DFT results

Formula	Functional	Remark	Thermochemical onset at 0 K [eV]
gas-phase ion-pair dissociation e⁻ + SiHFBr → SiHBr⁺ + F⁻ + e⁻	PBE0-D3(BJ)//ωB97X-D3(BJ)	not checked against measurements	10.74